formula & space group & system & theory & result \\
\hline
La$_{2}$Te$_{5}$ & Cmcm & - & r2SCAN+rVV10 & formation energy per atom -1.42 eV/atom \\
Hf$_{2}$ScK$_{6}$Te$_{6}$Cl$_{3}$ & P$\bar{3}$1m & wavelength: 555, thickness: 200 & r2SCAN+rVV10 & difference in reflectivity between polarization directions at a wavelength of 555 nm 3 points \\
Ga$_{2}$Ba$_{6}$N$_{6}$HI & Pm & - & DFT-r2SCAN & theoretical density 4.94 g/cm^3; E$_{hull}$ (compound itself excluded from the hull) 19 meV atom⁻¹; cohesive energy 3.97 eV/atom \\
Be$_{2}$CdTe$_{3}$(010) & Cmc2$_{1}$ & - & r2SCAN+rVV10 & surface energy per unit area 0.45 J m-2 \\
BiSc$_{2}$Se & R$\bar{3}$m & - & Eliashberg theory (on r2SCAN's linear response, with PBEsol's spin-orbit correction) & product λ⟨ω²⟩ of EPC constant and mean square phonon frequency in r2SCAN, with any SOC correction 145 meV²; ω$_{ln}$ 15.4 meV \\
stannite-type GaZn$_{2}$CuS$_{4}$ & - & - & DFT-r2SCAN & modulus of rigidity (G) 37 GPa; E-modulus 97 GPa \\
K2BaTe & I4/mmm & spin-orbit: if heavy & the Boltzmann equation for a metal (r2SCAN, scaled by Ziman's formula, with PBEsol's spin-orbit correction) & phonon contribution to the resistivity at 77 K from Ziman's formula with the r2SCAN functional and any spin-orbit coupling (SOC) correction 4.52 uOhm cm \\
WNbGeSi$_{3}$ & P4mm & - & DFT-r2SCAN & theoretical density 8.35 g/cm^3; E$_{hull}$ (compound itself excluded from the hull) 80 meV atom⁻¹; cohesive energy 5.67 eV/atom; density of states at the Fermi level 0.20 per eV per atom \\